Calculated properties

| Compound | Space group | Method | Result |
|---|---|---|---|
| monoclinic MnNa3Cl6 | P21/c, #14 | r2SCAN+U | EFG Vzz (Mn) -4.12 ×10²¹ V/m²; η of the EFG at Mn 0.11; Mn NQCC (absolute value) 32.8 MHz; highest nuclear quadrupole resonance frequency of manganese 9.83 MHz |
| orthorhombic AgYCaTeSe2 | Cmcm, #63 | r2SCAN+rVV10 | EFG Vzz (Ag) 4.36 ×10²¹ V/m²; η of the EFG at Ag 0.01; EFG Vzz (Ca) -1.34 ×10²¹ V/m²; η of the EFG at Ca 0.34; Ca NQCC (absolute value) 1.32 MHz; highest nuclear quadrupole resonance frequency of calcium 0.280 MHz |